Calculations on AuGa₃ (space group No. 223) with PET-OMat-S (machine-learned potential) yield a lowest optical-branch frequency at the BZ center (negative for an imaginary mode) of -37.67 cm⁻¹.